First-principles data

At the HSE06-D3(BJ)//r2SCAN+rVV10 with a ωB97M-V cluster correction level, the etch step (*O)3Si(NH2) + HF(g) + H2O(g) → (*O)2SiF(NH2) + *OH + H2O(g) (HF breaking the Si-O back bond, with H2O as the proton's relay) on hydroxylated α-cristobalite SiO$_2$(101) (4.9 OH/nm², single silanols) (simulation box with 1.63 nm² in-plane area) (remark: not checked against measurements; a better way to the gas may need less) shows an energy required to desorb the volatile reaction product of 0.51 eV.